Computed values

Ni2Ti3Zr2 (C2/m), (010) surface plane, 9.7 Å thick film | r2SCAN+rVV10 | density of states N(E) averaged over approximately E_F ± 0.2 eV: 1.178 states/eV per atom